Computed values

[DFT-r2SCAN] TbTiTaN4 (P21/c): calculated density = 9.13 g cm⁻³, E_hull (compound itself excluded from the hull) = 1 meV per atom
[r²SCAN+rVV10, for one domain at 0 K] wurtzite lithium bromide: absolute c-axis piezoelectric strain coefficient d_33 = 18.5 pC/N